Computed values

formula & space group & case & method & remark & result \\
\hline
Li(NH3)B3H8 & Cc & conduction electrons & HSE06 with spin–orbit coupling & - & Seebeck coefficient S at T = 600 K and doping concentration 1e+18 cm⁻³ -681 μV/K; Seebeck coefficient S at T = 600 K and doping concentration 1e+19 cm⁻³ -483 μV/K; Seebeck coefficient S at T = 600 K and doping concentration 1e+20 cm⁻³ -290 μV/K; Seebeck coefficient S at T = 600 K and doping concentration 1e+21 cm⁻³ -117 μV/K \\
CsGa7 & R-3m & electrons & HSE06 with spin–orbit coupling & - & Seebeck coefficient S at T = 600 K and doping concentration 1e+18 cm⁻³ -44 μV/K; Seebeck coefficient S at T = 600 K and doping concentration 1e+19 cm⁻³ -44 μV/K; Seebeck coefficient S at T = 600 K and doping concentration 1e+20 cm⁻³ -43 μV/K; Seebeck coefficient S at T = 600 K and doping concentration 1e+21 cm⁻³ -26 μV/K \\
Ag3VSe2S2 & Cmm2 & p-type conduction & r2SCAN with spin–orbit coupling & The undoped crystal's own electrons and holes change the coefficient by 10 μV/K or more up to 10¹⁸ per cm³ at 600 K and up to 10¹⁹ at 900 K, and the second set's often at heavier doping and lower temperature too. Those values hang on the gap, and on giving electrons and holes the same relaxation time. r2SCAN usually makes a gap too narrow. HSE06 gives these bands a gap of 1.57 eV & Seebeck coefficient S at T = 600 K and doping concentration 1e+18 cm⁻³ 644 μV/K; Seebeck coefficient S at T = 600 K and doping concentration 1e+19 cm⁻³ 467 μV/K; Seebeck coefficient S at T = 600 K and doping concentration 1e+20 cm⁻³ 278 μV/K; Seebeck coefficient S at T = 600 K and doping concentration 1e+21 cm⁻³ 114 μV/K \\
LiLaO2 (lithium lanthanum oxide) & P2_1/c & conduction electrons & r2SCAN with spin–orbit coupling & - & Seebeck coefficient S at T = 600 K and doping concentration 1e+18 cm⁻³ -728 μV/K; Seebeck coefficient S at T = 600 K and doping concentration 1e+19 cm⁻³ -530 μV/K; Seebeck coefficient S at T = 600 K and doping concentration 1e+20 cm⁻³ -335 μV/K; Seebeck coefficient S at T = 600 K and doping concentration 1e+21 cm⁻³ -162 μV/K \\
AgGaP2S6 & C2 & p-type conduction & HSE06 with spin–orbit coupling & - & Seebeck coefficient S at T = 600 K and doping concentration 1e+18 cm⁻³ 688 μV/K; Seebeck coefficient S at T = 600 K and doping concentration 1e+19 cm⁻³ 490 μV/K; Seebeck coefficient S at T = 600 K and doping concentration 1e+20 cm⁻³ 297 μV/K; Seebeck coefficient S at T = 600 K and doping concentration 1e+21 cm⁻³ 126 μV/K \\
Ba5Sb2O2 & P4/mmm & electrons & r2SCAN with spin–orbit coupling & The undoped crystal's own electrons and holes change the coefficient by 10 μV/K or more up to 10¹⁸ per cm³ at 600 K and up to 10¹⁹ at 900 K, and the second set's often at heavier doping and lower temperature too. Those values hang on the gap, and on giving electrons and holes the same relaxation time. r2SCAN usually makes a gap too narrow. HSE06 gives these bands a gap of 0.68 eV & Seebeck coefficient S at T = 600 K and doping concentration 1e+18 cm⁻³ -409 μV/K; Seebeck coefficient S at T = 600 K and doping concentration 1e+19 cm⁻³ -251 μV/K; Seebeck coefficient S at T = 600 K and doping concentration 1e+20 cm⁻³ -100 μV/K \\
thortveitite-type dicalcium diarsenate & - & conduction electrons & r2SCAN with spin–orbit coupling & - & Seebeck coefficient S at T = 600 K and doping concentration 1e+18 cm⁻³ -503 μV/K; Seebeck coefficient S at T = 600 K and doping concentration 1e+19 cm⁻³ -307 μV/K; Seebeck coefficient S at T = 600 K and doping concentration 1e+20 cm⁻³ -132 μV/K \\
Y2MgZrO6 (yttrium magnesium zirconium oxide) & P2_1/c & conduction electrons & r2SCAN with spin–orbit coupling & - & Seebeck coefficient S at T = 600 K and doping concentration 1e+18 cm⁻³ -637 μV/K; Seebeck coefficient S at T = 600 K and doping concentration 1e+19 cm⁻³ -439 μV/K; Seebeck coefficient S at T = 600 K and doping concentration 1e+20 cm⁻³ -248 μV/K; Seebeck coefficient S at T = 600 K and doping concentration 1e+21 cm⁻³ -97 μV/K \\
enargite-type copper(I) tetrathiophosphate & - & conduction electrons & HSE06 with spin–orbit coupling & - & Seebeck coefficient S at T = 600 K and doping concentration 1e+18 cm⁻³ -692 μV/K; Seebeck coefficient S at T = 600 K and doping concentration 1e+19 cm⁻³ -494 μV/K; Seebeck coefficient S at T = 600 K and doping concentration 1e+20 cm⁻³ -299 μV/K; Seebeck coefficient S at T = 600 K and doping concentration 1e+21 cm⁻³ -119 μV/K \\
double perovskite La2ZnPtO6 & - & p-type conduction & r2SCAN with spin–orbit coupling & - & Seebeck coefficient S at T = 600 K and doping concentration 1e+18 cm⁻³ 694 μV/K; Seebeck coefficient S at T = 600 K and doping concentration 1e+19 cm⁻³ 496 μV/K; Seebeck coefficient S at T = 600 K and doping concentration 1e+20 cm⁻³ 300 μV/K; Seebeck coefficient S at T = 600 K and doping concentration 1e+21 cm⁻³ 121 μV/K \\
pyrargyrite Ag3SbS3 & R3c & holes & r2SCAN with spin–orbit coupling & The undoped crystal's own electrons and holes change the coefficient by 10 μV/K or more up to 10¹⁸ per cm³ at 900 K, and the second set's often at heavier doping and lower temperature too. Those values hang on the gap, and on giving electrons and holes the same relaxation time. r2SCAN usually makes a gap too narrow. HSE06 gives these bands a gap of 1.44 eV & Seebeck coefficient S at T = 600 K and doping concentration 1e+18 cm⁻³ 494 μV/K; Seebeck coefficient S at T = 600 K and doping concentration 1e+19 cm⁻³ 299 μV/K; Seebeck coefficient S at T = 600 K and doping concentration 1e+20 cm⁻³ 126 μV/K \\
CaZn2F6 (calcium zinc fluoride) & P-31m & p-type conduction & r2SCAN with spin–orbit coupling & The holes are so heavy that they may hop rather than move in bands, which the calculation assumes & Seebeck coefficient S at T = 600 K and doping concentration 1e+18 cm⁻³ 841 μV/K; Seebeck coefficient S at T = 600 K and doping concentration 1e+19 cm⁻³ 642 μV/K; Seebeck coefficient S at T = 600 K and doping concentration 1e+20 cm⁻³ 444 μV/K; Seebeck coefficient S at T = 600 K and doping concentration 1e+21 cm⁻³ 246 μV/K \\
Na2GeS3 & P2_1/c & conduction electrons & r2SCAN with spin–orbit coupling & - & Seebeck coefficient S at T = 600 K and doping concentration 1e+18 cm⁻³ -648 μV/K; Seebeck coefficient S at T = 600 K and doping concentration 1e+19 cm⁻³ -452 μV/K; Seebeck coefficient S at T = 600 K and doping concentration 1e+20 cm⁻³ -268 μV/K; Seebeck coefficient S at T = 600 K and doping concentration 1e+21 cm⁻³ -109 μV/K \\
LaYCrN4 (lanthanum yttrium chromium nitride) & P2_1/m & p-type conduction & r2SCAN with spin–orbit coupling & - & Seebeck coefficient S at T = 600 K and doping concentration 1e+18 cm⁻³ 689 μV/K; Seebeck coefficient S at T = 600 K and doping concentration 1e+19 cm⁻³ 491 μV/K; Seebeck coefficient S at T = 600 K and doping concentration 1e+20 cm⁻³ 294 μV/K; Seebeck coefficient S at T = 600 K and doping concentration 1e+21 cm⁻³ 108 μV/K \\
SrBiGaO4 (strontium bismuth gallium oxide) & Cmcm & p-type conduction & HSE06 with spin–orbit coupling & - & Seebeck coefficient S at T = 600 K and doping concentration 1e+18 cm⁻³ 721 μV/K; Seebeck coefficient S at T = 600 K and doping concentration 1e+19 cm⁻³ 523 μV/K; Seebeck coefficient S at T = 600 K and doping concentration 1e+20 cm⁻³ 328 μV/K; Seebeck coefficient S at T = 600 K and doping concentration 1e+21 cm⁻³ 152 μV/K \\
Ba3MgGe2 (barium magnesium germanide) & Ibam & conduction electrons & r2SCAN with spin–orbit coupling & The undoped crystal's own electrons and holes change the coefficient by 10 μV/K or more up to 10¹⁹ per cm³ at 600 K and up to 10²⁰ at 900 K, and the second set's often at heavier doping and lower temperature too. Those values hang on the gap, and on giving electrons and holes the same relaxation time. r2SCAN usually makes a gap too narrow. HSE06 gives these bands a gap of 0.46 eV & Seebeck coefficient S at T = 600 K and doping concentration 1e+18 cm⁻³ -146 μV/K; Seebeck coefficient S at T = 600 K and doping concentration 1e+19 cm⁻³ -242 μV/K; Seebeck coefficient S at T = 600 K and doping concentration 1e+20 cm⁻³ -139 μV/K; Seebeck coefficient S at T = 600 K and doping concentration 1e+21 cm⁻³ -92 μV/K \\
Pb(SeO3)2 & P21/c & holes & r2SCAN with spin–orbit coupling & - & Seebeck coefficient S at T = 600 K and doping concentration 1e+18 cm⁻³ 712 μV/K; Seebeck coefficient S at T = 600 K and doping concentration 1e+19 cm⁻³ 514 μV/K; Seebeck coefficient S at T = 600 K and doping concentration 1e+20 cm⁻³ 317 μV/K; Seebeck coefficient S at T = 600 K and doping concentration 1e+21 cm⁻³ 135 μV/K \\
diopside-type CaMgGe2O6 & - & p-type conduction & HSE06 with spin–orbit coupling & - & Seebeck coefficient S at T = 600 K and doping concentration 1e+18 cm⁻³ 743 μV/K; Seebeck coefficient S at T = 600 K and doping concentration 1e+19 cm⁻³ 545 μV/K; Seebeck coefficient S at T = 600 K and doping concentration 1e+20 cm⁻³ 347 μV/K; Seebeck coefficient S at T = 600 K and doping concentration 1e+21 cm⁻³ 155 μV/K \\
AgNO3 & R3m & electrons & HSE06 with spin–orbit coupling & - & Seebeck coefficient S at T = 600 K and doping concentration 1e+18 cm⁻³ -606 μV/K; Seebeck coefficient S at T = 600 K and doping concentration 1e+19 cm⁻³ -408 μV/K; Seebeck coefficient S at T = 600 K and doping concentration 1e+20 cm⁻³ -219 μV/K; Seebeck coefficient S at T = 600 K and doping concentration 1e+21 cm⁻³ -78 μV/K \\
Ba6AsP3 & R3 & holes & HSE06 with spin–orbit coupling & - & Seebeck coefficient S at T = 600 K and doping concentration 1e+18 cm⁻³ 763 μV/K; Seebeck coefficient S at T = 600 K and doping concentration 1e+19 cm⁻³ 565 μV/K; Seebeck coefficient S at T = 600 K and doping concentration 1e+20 cm⁻³ 367 μV/K; Seebeck coefficient S at T = 600 K and doping concentration 1e+21 cm⁻³ 173 μV/K \\
SrGa4O7 (strontium gallium oxide) & C2/c & conduction electrons & r2SCAN with spin–orbit coupling & - & Seebeck coefficient S at T = 600 K and doping concentration 1e+18 cm⁻³ -456 μV/K; Seebeck coefficient S at T = 600 K and doping concentration 1e+19 cm⁻³ -262 μV/K; Seebeck coefficient S at T = 600 K and doping concentration 1e+20 cm⁻³ -99 μV/K \\
Ge2OF4 & Cc & p-type conduction & HSE06 with spin–orbit coupling & The holes are so heavy that they may hop rather than move in bands, which the calculation assumes & Seebeck coefficient S at T = 600 K and doping concentration 1e+18 cm⁻³ 767 μV/K; Seebeck coefficient S at T = 600 K and doping concentration 1e+19 cm⁻³ 569 μV/K; Seebeck coefficient S at T = 600 K and doping concentration 1e+20 cm⁻³ 371 μV/K; Seebeck coefficient S at T = 600 K and doping concentration 1e+21 cm⁻³ 180 μV/K \\
minyulite (KAl2(PO4)2F·4H2O) & - & conduction electrons & r2SCAN with spin–orbit coupling & - & Seebeck coefficient S at T = 600 K and doping concentration 1e+18 cm⁻³ -507 μV/K; Seebeck coefficient S at T = 600 K and doping concentration 1e+19 cm⁻³ -311 μV/K; Seebeck coefficient S at T = 600 K and doping concentration 1e+20 cm⁻³ -134 μV/K \\
K2Mg(CO3)2 & R-3m & holes & HSE06 with spin–orbit coupling & - & Seebeck coefficient S at T = 600 K and doping concentration 1e+18 cm⁻³ 699 μV/K; Seebeck coefficient S at T = 600 K and doping concentration 1e+19 cm⁻³ 501 μV/K; Seebeck coefficient S at T = 600 K and doping concentration 1e+20 cm⁻³ 304 μV/K; Seebeck coefficient S at T = 600 K and doping concentration 1e+21 cm⁻³ 118 μV/K \\